| compound | space group | case | method | nearest-neighbour Cd–N distance, charge state +1 [Å] | off-center displacement of Cd (charge state +1) [Å] | nearest-neighbour Cd–N distance, charge state 0 [Å] | off-center displacement of Cd (charge state 0) [Å] |
|---|---|---|---|---|---|---|---|
| wurtzite InN | P63mc | Cd on In's site | DD-RSH-CAM | 2.16 | 0.17 | 2.21 | 0.09 |